Calculated properties

[r2SCAN+rVV10] ferroelectric t-BaTiO₃(001) (P4mm) between (001)-oriented aluminum plates with no voltage across them, 16 cation planes thick, ending in TiO2 below and BaO above, fcc Al strained to fit the film, abrupt single-domain model, polarized toward the top interface, polarity named as it started, at the interface that the polarization points toward (remark: not checked against measurements; the film lost most of its polarization as it relaxed; an electrode reconstructed): areal density of contacts from the film's O to the electrode's Al = 6.4 per nm², shortest length of contacts from the film's O to the electrode's Al = 1.78 Å, mean length of contacts from the film's O to the electrode's Al = 1.78 Å, areal density of contacts from the film's Ba to the electrode's Al = 31.8 per nm², shortest length of contacts from the film's Ba to the electrode's Al = 3.32 Å, mean length of contacts from the film's Ba to the electrode's Al = 3.57 Å
[r2SCAN+rVV10] ferroelectric orthorhombic (Pca2_1) Hf₀.₅Zr₀.₅O₂(001) sandwiched between RuAl(110) electrodes under short-circuit conditions, 4 cation planes thick, ordered alloy, CsCl-type RuAl strained to fit the film, abrupt single-domain model, polarization counted from cubic fluorite, at the interface that the polarization points toward (remark: not checked against measurements; the film reconstructed here): areal density of contacts from the film's O to the electrode's Al = 5.0 per nm², shortest length of contacts from the film's O to the electrode's Al = 1.83 Å, mean length of contacts from the film's O to the electrode's Al = 1.91 Å, areal density of contacts from the film's O to the electrode's Ru = 7.6 per nm², shortest length of contacts from the film's O to the electrode's Ru = 2.17 Å, mean length of contacts from the film's O to the electrode's Ru = 2.33 Å